GeSi3C3Sn (space group No. 8) by DFT-r2SCAN -> lattice parameter a 6.789 Å, unit cell dimension b 6.870 Å, c lattice constant 5.768 Å, volumetric mass density 4.671 g cm⁻³, mean nearest-neighbor separation 1.999 Å, lattice angle β of the conventional cell 124.5 degrees